Calculated properties

w-AlN, point defect Oᵢ, 1×10²⁰ defects per cm³ in the +1 charge state, 1 unpaired spin each, without phonon-carrier scattering, isotropic average
functional: PBEsol (partly with r2SCAN force constants) + T-matrix and Boltzmann transport
remark: the same calculation in r2SCAN missed its lab check on dopants that give free carriers; the defect's scattering is probably a little low; leaves out scattering by the defect's spin or reorientation
lattice thermal conductivity at 300 K (free paths limited by boundaries to 20 nm): 27.7 W/(m K)
lattice thermal conductivity at 300 K (free paths limited by boundaries to 100 nm): 56.7 W/(m K)
lattice thermal conductivity at 300 K (free paths limited by boundaries to 1000 nm): 97.4 W/(m K)

α-Al₂O₃ [R-3c, rhombohedral], O vacancy, uncharged defects at 1E20/cm3, mean over crystal directions
functional: r2SCAN + T-matrix and Boltzmann transport
remark: this method missed its lab check; a lower structure may have been missed; this charge state may not be the stable one
lattice thermal conductivity at 300 K (free paths limited by boundaries to 20 nm): 12.2 W/(m K)
lattice thermal conductivity at 300 K (free paths limited by boundaries to 100 nm): 20.1 W/(m K)
lattice thermal conductivity at 300 K (free paths limited by boundaries to 1000 nm): 29.7 W/(m K)

4H-SiC [P6₃mc, hexagonal], point defect Zn_Si, 4H polytype, 1×10²⁰ cm⁻³ neutral defects on hexagonal Si sites, 2 unpaired electrons each, orientational average
functional: r2SCAN + T-matrix and Boltzmann transport
remark: this method missed its lab check; leaves out scattering by the defect's spin or reorientation; rough, as its electronic state depends on the k-points
lattice thermal conductivity at 300 K (with only the defect's mass change): 248 W/(m K)
lattice thermal conductivity at 300 K (with only the defect's force-constant change): 222 W/(m K)

alpha-GaN, point defect Mn_Ga, q = -1, S = 5/2, n_def = 1×10²⁰ cm⁻³, without phonon–carrier scattering, orientational average
functional: r2SCAN + T-matrix and Boltzmann transport
remark: this method missed its lab check on dopants that give free carriers; leaves out scattering by the defect's spin or reorientation
lattice thermal conductivity at 300 K (with only the defect's mass change): 220 W/(m K)

diamond (C), point defect Sb_C, charge state q = 0, spin S = 1/2
functional: r2SCAN + T-matrix and Boltzmann transport
remark: this method missed its lab check; leaves out scattering by the defect's spin or reorientation; rough, as its electronic state depends on the k-points; the force constants are rough; sensitive to a small gap between the defect's levels
lattice thermal conductivity at 300 K (1e17 defects/cm³): 2300 W/(m K)
lattice thermal conductivity at 300 K (1e18 defects/cm³): 2090 W/(m K)
lattice thermal conductivity at 300 K (1e19 defects/cm³): 1320 W/(m K)
lattice thermal conductivity at 300 K (1e20 defects/cm³): 395 W/(m K)

bixbyite In2O3 [Ia-3], interstitial Fe, charge +3, 5 unpaired electrons, no free-carrier scattering, 1e20 defects/cm³
functional: PBEsol (partly with r2SCAN force constants) + T-matrix and Boltzmann transport
remark: the same calculation in r2SCAN missed its lab check on dopants that give free carriers; the defect's scattering is probably a little low; leaves out scattering by the defect's spin or reorientation; rough, as an atom is too loosely held to be harmonic
lattice thermal conductivity at 300 K (free paths limited by boundaries to 20 nm): 2.72 W/(m K)
lattice thermal conductivity at 300 K (free paths limited by boundaries to 100 nm): 3.61 W/(m K)
lattice thermal conductivity at 300 K (free paths limited by boundaries to 1000 nm): 4.65 W/(m K)

ZnInGaO4 [R3m], Nb on Zn's site, ordered model, charge +3, no free-carrier scattering, 1e20 defects/cm³, averaged over directions
functional: r2SCAN + T-matrix and Boltzmann transport
remark: this method missed its lab check on dopants that give free carriers; the real, disordered material conducts heat much less well
lattice thermal conductivity at 300 K (with only the defect's mass change): 23.9 W/(m K)

beta-Ga₂O₃ [C2/m, monoclinic], point defect Al_Ga, tetrahedral Ga site, neutral, 1e20 defects/cm³, axes b < c < a
functional: r2SCAN + T-matrix and Boltzmann transport
remark: this method missed its lab check
lattice thermal conductivity at 300 K (along a): 13.8 W/(m K)
lattice thermal conductivity at 300 K (along b): 22.0 W/(m K)
lattice thermal conductivity at 300 K (perpendicular to a and b): 17.8 W/(m K)